Computed values

compound	symmetry	measured	method	remark	bulk modulus [GPa]
hexagonal AuZr3Hf3Sb2	P-62m	-	PET-OMat-S (machine-learned potential)	-	115
tetragonal Sc5SiTe4	I4/m	-	PBEsol	-	70
Mg3HfTi2Pd6	Cmmm	-	MACE-MPA-0 (machine-learned potential)	-	85
orthorhombic GaAl2Pt3Zr3	Amm2	-	PET-OMAD-S (machine-learned potential)	-	153
Pt3S2Se2Te2	Cm	-	PBEsol	-	61
orthorhombic Ni4ZrTiHfSi4	Imm2	-	PBEsol	-	188
tetragonal AlPd4Sc5	P4/mmm	-	PBEsol	-	111
orthorhombic NiMoP	Pnma	-	PBEsol	-	262
rhombohedral AlLuMgO4	R3m	-	SevenNet-l3i5 (machine-learned potential)	-	155
orthorhombic V2TiC2	Immm	-	MACE-MPA-0 (machine-learned potential)	-	197
hexagonal Sn2Ga3NiY3	P-62m	-	SevenNet-0 (machine-learned potential)	-	63
orthorhombic niobium monocarbide	Amm2	NbC (Fm-3m): bulk modulus = 307 GPa (initial value from lattice parameter compression, shock-based marker pressure scale, high-pressure X-ray diffraction)	SevenNet-0 (machine-learned potential)	-	245
tetragonal Ga2AgNaSe4	I-4	-	SOGGA	-	46
orthorhombic PdK2Te2	Immm	-	PBEsol	-	24
tetragonal NbTa4C4	I4/m	-	PBEsol	-	288
PbZnCd2SSe3	Pm	-	PET-OMAD-S (machine-learned potential)	-	39
trigonal VMo3Se7Te	P3m1	-	rVV10	-	47
FeIr2	P-3m1	-	PBEsol	-	304
tetragonal AlAu4Ba2Ge3	P-4m2	-	PBEsol	-	78
tetragonal HgCd2SSe2	I-4m2	-	PET-MAD-S 1.6 (machine-learned potential)	-	52
Y2NiZn	Fm-3m	-	vdW-DF2	-	66
Au3In3S3TeSe2	Cm	-	r2SCAN	doubtful: this method may have relaxed the cell to another structure than the given one	36
tetragonal Al7Cu4Co3	P4/mmm	-	MACE-MPA-0 (machine-learned potential)	-	151
monoclinic Sn4Si4CGe7	Cm	-	GFN1-xTB (tight binding)	-	67
La2CuAuIn6	Amm2	-	HSE06	-	69
RhAuCu2	P4/mmm	-	PBEsol	-	190
orthorhombic Au3AgTa6	Amm2	-	r2SCAN	-	202
orthorhombic BiCoLa4Sb	Amm2	-	SevenNet-0 (machine-learned potential)	-	51
trigonal Zn2Rh3Zr	P-3m1	-	PBEsol	-	195
BaPt2In	P63/mmc	-	PBEsol	-	62
tetragonal AuPtRhTi	I-4m2	-	PBEsol	-	233
cubic PdBaGe	P2_13	-	PET-OMat-S (machine-learned potential)	-	55